formula & case & theory & remark & result \\
\hline
aqueous Hf(OH)₂F-OHf(OH)₃ + H₂O₂ reaction (Hf–O cleaved, etchant O–O bond preserved, HfO₂ cluster model) & 3 extra explicit H2O, [etchant] = 1 M, incoming ligand coordinates to the metal first & LC-ωPBE-D3(BJ)/SMD//B3LYP-D4 & this method missed its lab check; the change with temperature is unreliable; the metal has fewer neighbors than in many solids, so may react far more easily than its film; the metal may hold too few waters; ωB97M-V's barriers on metals are below measured ones; forms with a further bridge, which can be much lower, were left out & log10 of the Eyring rate per bond in s⁻¹ (80 °C, 1 mol/L of etchant) 3.1 \\
H₃PO₄-assisted hydrolysis of the Si–N bond in the silicon oxynitride cluster model Si(OSiH₃)(NH₂)₂-NHSiH₃ in aqueous solution & 3 extra explicit H2O, [etchant] = 1 M, associative pathway & LC-ωPBE-D3(BJ)/SMD//B3LYP-D4 & this method missed its lab check; the change with temperature is unreliable; probably overstates the barrier, as another protonated group would leave first; another of the molecules may react from a side branch more easily; ωB97M-V's Si-N barriers are far below those from measured etch rates & log10 of the Eyring rate per bond in s⁻¹ (80 °C, 1 mol/L of etchant) 3.0; log10 of the Eyring rate per bond in s⁻¹ (160 °C, 1 mol/L of etchant) 4.7 \\
aqueous AlF₂(H₂O)-OAl(OH)₂(H₂O) + H₃PO₄ reaction (Al–O cleavage, Al₂O₃ cluster model) & 3 extra explicit H2O, [etchant] = 1 M, incoming ligand coordinates to the metal first & LC-ωPBE-D3(BJ)/SMD//B3LYP-D4 & this method missed its lab check; the metal has fewer neighbors than in many solids, so may react far more easily than its film; the metal may hold too few waters; ωB97M-V's barriers on metals are below measured ones; forms with a further bridge, which can be much lower, were left out & log10 of the Eyring rate per bond in s⁻¹ (25 °C, 1 mol/L of etchant) 6.1 \\
water-induced Ge–Si bond scission in aqueous Ge(OH)F₂-SiH₃ (a molecular model of SiGe) & pure water, 3 explicit water molecules added, via the associative pathway & ωB97M-V/C-PCM//B3LYP-D4 & this method missed its lab check; the change with temperature is unreliable; ωB97M-V's barriers for Ge and SiGe are far above those from measured etch rates & log10 of the Eyring rate per bond in s⁻¹ (80 °C, in pure water) -17.8; log10 of the Eyring rate per bond in s⁻¹ (160 °C, in pure water) -13.7 \\
NH₃-aided breaking of the Si-Si bond by H2O under aqueous conditions in silicon modeled as the cluster SiF₃-SiH₃ & 3 extra explicit H2O, [etchant] = 1 M, associative pathway & PBE0-D3(BJ)/SMD//B3LYP-D4 & this method missed its lab check; the change with temperature is unreliable & log10 of the Eyring rate per bond in s⁻¹ (80 °C, 1 mol/L of etchant) 2.2 \\
cleavage of the Ge–O bond by H₃PO₄ in water for the Ge(OH)F₂-OSiH₃ cluster model of oxidized SiGe & 3 extra explicit H2O, [etchant] = 1 M, associative pathway & r2SCAN-D4/SMD//B3LYP-D4 & this method missed its lab check; the change with temperature is unreliable & log10 of the Eyring rate per bond in s⁻¹ (80 °C, 1 mol/L of etchant) 7.5; log10 of the Eyring rate per bond in s⁻¹ (160 °C, 1 mol/L of etchant) 8.5 \\
HF₂⁻-mediated Si–N bond breaking in the Si(NH₂)₃-NH₂ cluster model of silicon nitride in water & no further explicit waters, etchant at 1 mol/L, associative path & DLPNO-CCSD(T)/CBS//B3LYP-D4 plus ωB97M-V/SMD solvation & this method missed its lab check; the change with temperature is unreliable; with so few waters the barrier may be far off; ωB97M-V's Si-N barriers are far below those from measured etch rates & log10 of the Eyring rate per bond in s⁻¹ (80 °C, 1 mol/L of etchant) 1.1 \\
the aqueous cleavage of the Si-O bond of Si(NH2)(OH)2-OSiH3 (a cluster model of silicon oxynitride) by H3PO4 with H3O⁺ & 3 further explicit waters, etchant at 1 mol/L, its parts already together, associative path & PBE0-D3(BJ)/SMD//B3LYP-D4 & this method missed its lab check; the change with temperature is unreliable; B3LYP-D4 and ωB97M-V disagree, so the saddle may be misplaced & log10 of the Eyring rate per bond in s⁻¹ (80 °C, 1 mol/L of preassociated etchant) 4.2; log10 of the Eyring rate per bond in s⁻¹ (160 °C, 1 mol/L of preassociated etchant) 4.7 \\
aqueous cleavage of the Ge-Ge bond of GeH-Ge at a corner of a ten-atom cage cut from germanium and capped with H, as on a (111) face (a cluster model of germanium) by HF & 1 M etchant, +3 explicit H2O, dissociative route & r2SCAN-D4/SMD//B3LYP-D4 & this method missed its lab check; the change with temperature is unreliable; ωB97M-V's barriers for Ge and SiGe are far above those from measured etch rates & log10 of the Eyring rate per bond in s⁻¹ (80 °C, 1 mol/L of etchant) -13.3 \\
aqueous cleavage of the Si-O bond of Si(CH₃)₂-O in the ring Si(CH₃)₂O(SiH₂O)₂ (a cluster model of a low-k organosilicate) by H₃PO₄ & 3 extra explicit H2O, [etchant] = 1 M, direct route, no adduct & LC-ωPBE-D3(BJ)/SMD//B3LYP-D4 & this method missed its lab check; the change with temperature is unreliable & log10 of the Eyring rate per bond in s⁻¹ (80 °C, 1 mol/L of etchant) -2.8; log10 of the Eyring rate per bond in s⁻¹ (160 °C, 1 mol/L of etchant) -1.8 \\
Zr–O cleavage reaction Zr(OSiH₃)₂(OH)–OSiH₃ + H₂O₂ in water (zirconium silicate cluster model, O–O bond unbroken) & 3 extra explicit H2O, [etchant] = 1 M, incoming ligand coordinates to the metal first & PBE0-D3(BJ)/SMD//B3LYP-D4 & this method missed its lab check; the change with temperature is unreliable; the metal has fewer neighbors than in many solids, so may react far more easily than its film; the metal may hold too few waters; ωB97M-V's barriers on metals are below measured ones; forms with a further bridge, which can be much lower, were left out & log10 of the Eyring rate per bond in s⁻¹ (80 °C, 1 mol/L of etchant) 8.3 \\
Si–O cleavage reaction Si(OSiH₃)(CH₃)₂–OSiH₃ + F⁻ + NH₄⁺ in water (cluster model of low-k OSG) & 1 M pre-complexed etchant, +3 explicit H2O, associative route & ωB97M-V/C-PCM//B3LYP-D4 & this method missed its lab check; the change with temperature is unreliable & log10 of the Eyring rate per bond in s⁻¹ (80 °C, 1 mol/L of preassociated etchant) -0.5 \\
Ge-Ge bond cleavage in Ge(OH)₃-GeH₃ (a cluster model of germanium) by NH₂O⁻ in aqueous solution & 3 extra explicit H2O, [etchant] = 1 M, associative pathway & PBE0-D3(BJ)/SMD//B3LYP-D4 & this method missed its lab check; the change with temperature is unreliable; ωB97M-V's barriers for Ge and SiGe are far above those from measured etch rates & log10 of the Eyring rate per bond in s⁻¹ (80 °C, 1 mol/L of etchant) 0.0 \\
aqueous acid hydrolysis with H₃O⁺ of the Zr–O bond of ZrF₃–OSi(OH)₃ (cluster model of Zr silicate) & reactants plus 3 explicit H2O, etchant conc. 1 M, hydrolysis route & LC-ωPBE-D3(BJ)/SMD//B3LYP-D4 & this method missed its lab check; the change with temperature is unreliable; B3LYP-D4 and ωB97M-V disagree, so the saddle may be misplaced; the metal has fewer neighbors than in many solids, so may react far more easily than its film; the metal may hold too few waters; ωB97M-V's barriers on metals are below measured ones; forms with a further bridge, which can be much lower, were left out & log10 of the Eyring rate per bond in s⁻¹ (80 °C, 1 mol/L of etchant) 10.7; log10 of the Eyring rate per bond in s⁻¹ (160 °C, 1 mol/L of etchant) 11.2 \\
the aqueous oxidation of the Si-Si bond of SiH-Si at a corner of a ten-atom cage cut from silicon and capped with H, as on a (111) face (a cluster model of silicon) by H2O2 with HCl & 3 further explicit waters, etchant at 1 mol/L, its parts already together, one-step oxidation & LC-ωPBE-D3(BJ)/SMD//B3LYP-D4 & this method missed its lab check; the change with temperature is unreliable & log10 of the Eyring rate per bond in s⁻¹ (80 °C, 1 mol/L of preassociated etchant) -10.9 \\
aqueous cleavage of the Si-O bond of SiF-O at a corner of the prism Si6O9, on the edge between its two triangles, whose other corners bear H (a cluster model of SiO2) by HF2⁻ & 3 extra explicit H2O, [etchant] = 1 M, associative pathway & ωB97M-V/C-PCM//B3LYP-D4 & this method missed its lab check; the change with temperature is unreliable & log10 of the Eyring rate per bond in s⁻¹ (80 °C, 1 mol/L of etchant) 5.2 \\